Calculated properties

At the SevenNet-0 (machine-learned potential) level, Pb2HfTiO6 in P4mm shows a lowest optical-branch frequency at the BZ center (negative for an imaginary mode) of 35.88 cm-1.
At the PBE+D3(BJ) level, AlBN2 in P-6m2 shows a lowest optical-branch frequency at the BZ center (negative for an imaginary mode) of -54.26 cm-1.
According to SevenNet-0 (machine-learned potential), MgYAuPb in F-43m has a lowest optical-branch frequency at the BZ center (negative for an imaginary mode) of 49.36 cm-1.
According to SevenNet-l3i5 (machine-learned potential), PtPd3SiGe3 in Pm has a lowest optical-branch frequency at the BZ center (negative for an imaginary mode) of 53.65 cm-1.
According to SevenNet-l3i5 (machine-learned potential), NaLi2F3 in I4/mmm has a lowest optical-branch frequency at the BZ center (negative for an imaginary mode) of 56.07 cm-1.
According to PET-MAD-S 1.6 (machine-learned potential), ordered NaMg0.5Zn0.5 in P63/mmc has a lowest optical-branch frequency at the BZ center (negative for an imaginary mode) of 54.72 cm-1.
At the PET-MAD-S 1.6 (machine-learned potential) level, β-Sn3N4 ((0001) biaxial strain, ε = +1%) shows a lowest optical-branch frequency at the BZ center (negative for an imaginary mode) of 58.92 cm-1.
At the DFT-LDA level, CrRh3 in Pm-3m shows a lowest optical-branch frequency at the BZ center (negative for an imaginary mode) of 162.5 cm-1.